Calculated properties

Within PW91, a (11-20)-oriented LaYO<sub>3</sub> surface [P3m1] (5.7 Å film) is found to have an electron affinity (EA) of 0.6 eV.
Within PBEsol, a (010)-oriented ordered Sc<sub>0.5</sub>Al<sub>0.5</sub>N surface [Pmmn] (4.4 Å film) is found to have an electron affinity (EA) of 2.5 eV.
a (11-20)-oriented ordered InP<sub>0.5</sub>As<sub>0.5</sub> surface [R3m] (4.3 Å film) was studied in PBE, where its electron affinity (EA) equals 3.6 eV.
a (0001)-oriented MgGeO<sub>3</sub> ilmenite surface (9.3 Å film) was studied in PBE, where its electron affinity (EA) equals 2.1 eV.
a (100)-oriented rock-salt GeTe surface (6.0 Å film) was studied in r²SCAN (remark: doubtful: the cells may differ in a second way, such as a distortion that only some of them made, so their differences needn't come from the stated change), where its electron affinity (EA) equals 3.4 eV. In experiments on GeTe (R3m), the electron affinity is 4.2 eV (2e+20 carriers per cm³, from Al-Al2O3-GeTe junction, tunnelling).
A 2D sheet of GeH was studied in optB86b-vdW, where its electron affinity (EA) equals 3.8 eV.
a (11-20)-oriented BiGaO<sub>3</sub> surface [R3c] (5.5 Å film) was studied in PBEsol+D3, where its electron affinity (EA) equals 2.6 eV.
a (11-20)-oriented MgS<sub>2</sub> surface [R-3m] (3.9 Å film) was studied in PBEsol, where its electron affinity (EA) equals 3.9 eV.
Within PBE, a (11-20)-oriented ordered In<sub>0.5</sub>Ga<sub>0.5</sub>Sb surface [P3m1] (6.8 Å film) is found to have an electron affinity (EA) of 4.3 eV.
a (11-20)-oriented ordered Sc<sub>0.75</sub>In<sub>0.25</sub>N surface [R-3m] (8.1 Å film) was studied in LDA, where its electron affinity (EA) equals 3.4 eV.
A sheet of GaS [R3m] (2 layers) was studied in PBE+D3(BJ), where its electron affinity (EA) equals 3.8 eV.
a (110)-oriented zinc-blende SiC surface (9.3 Å film, hydrogen-capped) was studied in optB88-vdW, where its electron affinity (EA) equals 3.1 eV.
Within HSE06@PBE, a 2D sheet of PbBr<sub>2</sub> [Pnma] (1 layer) is found to have an electron affinity (EA) of 3.9 eV.
a (100)-oriented tetragonal HfO<sub>2</sub> surface (9.0 Å film) was studied in PBE, where its electron affinity (EA) equals 1.9 eV. When HfO2 (phase not stated) is measured, the electron affinity is 2.7 eV.
a (100)-oriented Mg<sub>2</sub>ZnO<sub>3</sub> surface [C2/m] (12.8 Å film) was studied in PBE, where its electron affinity (EA) equals 2.7 eV.
Within HSE06+D4, a (11-20)-oriented ordered Cd<sub>0.5</sub>Hg<sub>0.5</sub>Te surface [P3m1] (9.2 Å film) is found to have an electron affinity (EA) of 3.7 eV.